Task: estimate the RPBE on rescaled rev-vdW-DF2 geometries result for Ge in place of one Si atom 4.5 Å below the Si-terminated hexagonal MoSi2(10-11) surface (remark: the same calculation in rev-vdW-DF2 missed its lab check on pure metals).
Answer: substitution energy of Ge for Si relative to bulk Ge and bulk Si 0.72 eV

Task: estimate the RPBE on r2SCAN geometries result for silicon-site germanium (Ge$_{\mathrm{Si}}$) in TiSi$_2$ (space group #70) (Δμ$_i$ ≤ 0 and vacancy E$_f$ ≥ 0 as the only bounds on the rich limits, no limits from other compounds) (remark: not checked against measurements).
Answer: dissolution energy of Ge from bulk Ge (Ti-rich) -0.44 eV and dissolution energy of Ge from bulk Ge (Si-rich) 0.33 eV

Task: estimate the r²SCAN result for oxygen hopping between interstitial positions in Ni$_2$Al$_3$ (space group #164) (at the highest-energy saddle point for 3D diffusion, O coordinated by 3 Al and 2 Ni).
Answer: lower vibrational energy ħω of O perpendicular to the migration path (host atoms fixed) 72 meV and vibrational quantum of O for the higher of two modes orthogonal to the reaction coordinate (rigid host) 82 meV

Task: estimate the optB88-vdW//rev-vdW-DF2 result for CH$_3$CHCH$_2$* decomposition to CH$_3$CCH$_2$* + H* over Mo/N-terminated β-Mo$_2$N(001) (remark: the same calculation in rev-vdW-DF2 missed its lab check).
Answer: forward activation barrier from the adsorbed reactant 0.47 eV and apparent activation barrier, referenced to the gas-phase reactant -0.93 eV

Q: What does PBE0-D3(BJ)//ωB97X-D3(BJ) give for the MoCl(CO)$_4$⁺ + CO + 2e⁻ channel in electron ionization of gas-phase MoCl(CO)$_5$ (remark: not checked against measurements; a ground state's spin is unsure)?
A: The thermodynamic energy threshold E$_{thr}$ at 0 K is 9.21 eV.

Task: estimate the PBEsol result for Cd-doped wurtzite ZnO with Cd on 25% of cation sites ((0001) film, +3% epitaxial strain, one Zn$_{36}$Cd$_{12}$O$_{48}$ SQS supercell, single-domain state) (remark: not checked against measurements; the gap is narrow, which makes responses unsure).
Answer: piezoelectric tensor component e$_{33}$ 1.88 C/m2, piezoelectric tensor component e$_{31}$ -0.41 C/m2, piezoelectric tensor component e$_{15}$ -0.40 C/m2 and e31,f -1.80 C/m2

Task: estimate the RPBE ΔSCF on r2SCAN+rVV10 geometries result for a surface O atom (bonded to 3 Mo, and to Mg of the adsorbate; 0.1 Å above the adsorbate-free surface's top heavy atom; one of 2 alike) beside intact adsorbed MgCp2 on Mo(110)-(2×1) with 0.5 ML of O in threefold hollow sites (surface coverage 0.89 nm⁻²) (remark: its lab check passed, but had no case like this; partly dissociated, with a bond stretched by over 18%).
Answer: BE(O 1s) relative to the Fermi edge with single-line experimental calibration 530.41 eV

Task: estimate the RPBE on rescaled r2SCAN geometries result for a freestanding (100) thin film (t = 0.72 nm) of Cu (space group #225) (thickness: 4 atomic layers, top-side adsorbate: ordered O at 7.8 atoms/nm², temperature: 300 K, transport direction: [001]) (remark: not checked against measurements).
Answer: ballistic conductance per unit width at E − E$_F$ = -0.2 eV 5.39 G₀/nm, ballistic conductance per unit width at E − E$_F$ = -0.1 eV 5.87 G₀/nm, ballistic conductance per unit width at E − E$_F$ = +0.1 eV 7.15 G₀/nm and ballistic conductance per unit width at E − E$_F$ = +0.2 eV 7.62 G₀/nm

Q: What does HSE06+rVV10 on r2SCAN+rVV10 geometries give for Li single atom + V_Se(top) in free-standing 1T-PtSe$_2$ monolayer (remark: the same calculation in r2SCAN+rVV10 missed its lab check)?
A: The binding strength at the deepest site, measured from the isolated atom (positive if bound) is 2.90 eV, the ΔE$_{TS}$ for atom permeation, referenced to the gas-phase atom is -1.75 eV, the energy change from an adatom on the pristine sheet to the most stable site is -0.91 eV and the E$_{TS}$ for penetration vs. adatom on the pristine sheet is 0.25 eV.

Task: estimate the rev-vdW-DF2 result for TaCl$_5$ adsorbate on a distorted, bare cubic TaN(100) slab (non-dissociative adsorption, θ = 0.65 nm⁻²) (remark: the same calculation in r2SCAN+rVV10 missed its lab check; the thin slab distorts; the surface is metastable, as it has a lower form).
Answer: E$_{ad}$ (negative values indicate attraction to the surface) -5.06 eV

Q: What does ωB97M-V//PBE0-D3(BJ) give for the gas-phase reaction Zr(NiPr2)(OMe)3 → Zr(NHiPr)(OMe)3 + propene (remark: not checked against measurements)?
A: The heat of reaction at 298 K (ΔH, negative if exothermic) is 68.9 kJ mol⁻¹, the reaction Gibbs free energy at 298 K and 1 bar is 14 kJ mol⁻¹, the reaction Gibbs free energy at 500 K and 1 bar is -25 kJ mol⁻¹ and the reaction Gibbs free energy at 700 K and 1 bar is -64 kJ mol⁻¹.

Q: What does HSE06 give for a pair made of oxygen-site fluorine and hafnium-site silicon (F$_{\mathrm{O}}$–Si$_{\mathrm{Hf}}$) in polar orthorhombic HfO$_2$ (space group #29) (minimum-energy configuration at every charge state) (remark: its two charges lie on unlike sites or axes; not checked against measurements)?
A: The (+1/-1) transition level above the valence band is 5.01 eV, the pressure coefficient of the (+1/-1) transition level relative to the valence band maximum is 15 meV/GPa and the pressure coefficient of E$_C$ − ε(+1/-1) is -6 meV/GPa.

Task: estimate the RPBE + Boltzmann transport result for WAlB (space group Cmcm) (remark: the same calculation in r2SCAN missed its lab check).
Answer: phonon-limited electron mean free path at 295 K along the a axis, calculated as ρλ divided by the phonon-limited resistivity 10.7 nm, electron mean free path λ along b at 295 K, from the ρλ product and the phonon-limited resistivity 8.80 nm, electron mean free path λ along c at 295 K, from the ρλ product and the phonon-limited resistivity 10.6 nm, current-weighted average electronic mean free path in the a direction at 295 K 12.3 nm, b-axis electron mean free path at 295 K (current-weighted average) 9.71 nm and current-weighted electron MFP along c at 295 K 12.2 nm

Q: What does B3LYP-D4/C-PCM give for the first intermediate in the aqueous cleavage of the Si-N bond of Si(OH)3-NHCH3 (a cluster model of SiCN) by water (3 further explicit waters, in pure water, associative path; at this point: adduct)?
A: The Si-N bond distance (bond to the leaving group) is 1.939 Å.

Task: estimate the ωB97X-D3(BJ) result for gaseous FeF2(CO)4⁺ (sextet, cation of: tetracarbonyldifluoroiron) (remark: a ground state's spin is unsure).
Answer: Hirshfeld charge of the iron atom 0.57 e, net charge on each F atom from Hirshfeld population analysis -0.22 e, lowest Hirshfeld charge on any carbonyl ligand 0.20 e, most positive Hirshfeld fragment charge of any coordinated CO 0.24 e, Hirshfeld ρ$_s$(Fe) 4.14 and Hirshfeld spin density on each fluorine atom 0.32

Q: What does r2SCAN+rVV10//PBE0-D3(BJ) give for the gas-phase reaction RuOF → RuO + F (remark: not checked against measurements; a ground state's spin is unsure; spin-orbit coupling is treated only roughly)?
A: The ΔH$_{rxn}$ at 298 K is 443.1 kJ mol⁻¹.